At the transition-state theory on optB88-vdW//r2SCAN+rVV10 level, the reaction Hf(NO3)4 → HfN4O12* (with its ring open) at a full inhibitor layer of butanethiol (bound by BuSH → C4H9S* + ½ H2; 5.7 per nm²), less one molecule per cell, on bare Ru(0001) (1.57 nm² cell, gas at 10 Pa) (remark: not checked against measurements; from a constrained structure, not a true saddle; the adsorbed precursor is ionized, so this holds only at about one per cell; the inhibitors move aside, over an unknown barrier; the top may be a constrained point on the way into the layer; with estimated vibrations) shows a common logarithm of the forward reaction rate coefficient (per second, from the adsorbed state) at 250 °C of 12.4.

At the transition-state theory on optB88-vdW//r2SCAN+rVV10 level, the reaction Mo(PhEt)2 → C16H19Mo* + H* (by C-H scission; Mo(PhEt)2 = bis(ethylbenzene)molybdenum) at a full inhibitor layer of aniline (bound by aniline → C6H6N* + ½ H2; 2.0 per nm²) on W(110) (clean surface) (1.48 nm² surface unit cell, gas-phase pressure of 10 Pa) (remark: not checked against measurements; a structure isn't fully relaxed; assumes that the H is carried off; with estimated vibrations) shows a base-10 logarithm of the per-site net rate in s⁻¹ at 150 °C, assuming no competing reactions of 4.2, a base-10 logarithm of the per-site net rate in s⁻¹ at 250 °C, assuming no competing reactions of 4.1 and a base-10 logarithm of the per-site net rate in s⁻¹ at 350 °C, assuming no competing reactions of 4.1.

At the rev-vdW-DF2//r2SCAN+rVV10 level, the reaction H* + H* → H2(g) (recombinative desorption; both atoms leave one Ge atom) with both atoms from the first of two neighbouring top atoms that aren't dimerised (GeH-H and GeH-H) on H-covered Si(001)-2×1, with its top layer of Ge (2.36 nm² cell) (remark: not checked against measurements) shows a reaction energy including product desorption of 0.65 eV and a surface reaction energy excluding product desorption of 0.90 eV.

At the RPBE//r2SCAN+rVV10 level, the reaction Zr* + 4 F* + 2 SiCl4(g) → Zr vacancy + ZrF2Cl2(g) + 2 SiFCl3(g) at a top Zr atom (originally bonded to already come out onto the surface, 6.4 Å from its site, and has 6 F) on fluorinated monoclinic ZrO2(-111), with 18.0 F per nm² (in a rebuilt form of the surface, 1.33 nm² cell) (remark: r2SCAN+rVV10 missed its lab check on which materials etch; the surface has many rebuilt forms, and lower ones may exist; the surface is metastable, as it has a lower form) shows an overall ΔE per removed atom of 0.45 eV.

At the DFT (r2SCAN) level, a Nb interstitial in Nb$_{3}$Al (Pm$\bar{3}$n, no. 223) (with one Al atom displaced off-site) (remark: the lattice has imaginary phonons in one or more functionals; may depend on the cell's size) shows a relaxation volume V$_{rel}$ calculated with a supercell of 216 lattice sites of 24.3 Å3, a d$_{min}$(defect–Al) of 2.67 Å and a Bader charge of the Nb defect atom of -0.16 e.

At the rev-vdW-DF2 level, SiI$_{2}$OC(CH$_{3}$)(CHC(CH$_{3}$)(O))_ad → acac_ad + SiI$_{2}$_ad on CoSi$_{2}$(111) (Si termination) (acac: acetylacetonate) (remark: this method missed its lab check) shows a transition-state energy relative to the adsorbed reactant of 0.70 eV.

According to DFT-PBEsol, HfO$_{2}$:La (Pca2₁, 6.25% cation-site substitution, 1.56% of O sites vacant for charge balance) (Hf$_{30}$La$_{2}$O$_{63}$ SQS (one configuration), (001) film, in-plane strain -2% biaxial, single domain, long axis labelled 1, polarization axis labelled 3 with its sense taken from the fluorite parent) (remark: not checked against measurements) has a stiffness coefficient C44 of 88 GPa, a stiffness coefficient C55 of 89 GPa and a stiffness coefficient C66 of 128 GPa.

According to hybrid DFT (HSE06), Hf on In's site next to a vacancy of In in InGaZnO4 (P2/m) (Ga and Zn ordered in rows, charge -1, spin 1/2, on the In site with 6 O at a mean 2.19 Å and the In site with 6 O at a mean 2.19 Å, about C1 symmetry, nucleus: O with 1 Zn at 2.02 Å and 2 In at 2.23 Å, with the most spin) has an isotropic ¹⁷O HFCC of -50.3 MHz, an anisotropic part b of the ¹⁷O hyperfine interaction (A∥ = a$_{iso}$ + 2b) of -133 MHz, a ¹⁷O quadrupole coupling constant of -14.6 MHz, an asymmetry parameter η of 0.02, a net spin within the atom's Voronoi cell of 0.926 electrons and a s contribution to the site's PAW-sphere spin magnetisation of 0.013 electrons.

According to r2SCAN+rVV10, HNEtMe adsorbed on α-cristobalite SiO2(101) with 2.4 OSiMe3 and 2.4 OH per nm² (0.61 intact molecules per nm²) (remark: distant slab atoms move, so it may depend on the cell's size; one of several forms of this termination) has a net QTAIM charge of the adsorbate of 0.09 e and an adsorption-induced vacuum level shift of -0.34 eV.

At the HSE06 ΔSCF on r2SCAN+rVV10 geometries level, a C atom (bonded to 3 H and Si; one of 3 alike) of intact adsorbed SiMe3Cl on fluorinated ($\bar{1}$11) facet of m-HfO$_{2}$ (θ_F = 18.3 nm⁻²) (areal coverage of 0.76 per square nanometer) (remark: its lab check passed, but had no case like this; the surface is metastable, as it has a lower form; a bond of the surface opens) shows a C 1s binding energy (referenced to the vacuum level of the adsorbate-free surface, calibrated to one measured line) of 291.05 eV.

According to r2SCAN+rVV10//rev-vdW-DF2, Ta(cyclo[CCHCHCHCH])(CO)4 adsorbed on Al-terminated Al3Ta(110) (remark: the same calculation in rev-vdW-DF2 missed its lab check) has a formation energy referenced to solid Ta and gas-phase CH$_{4}$, H$_{2}$O and H$_{2}$ of 13.57 eV.

At the ωB97X-D3(BJ) level, the gas-phase protonolysis TS for TiF₄ + (CH₃)₂NNH₂ → Ti(CH₃N(CH₃)NH)F₃ + HF (reaction path with spin multiplicity 1) shows an imaginary frequency ν‡ (absolute value) of 265 cm-1 and a q$_{Hirshfeld}$ (first reactant fragment) of -0.29 e.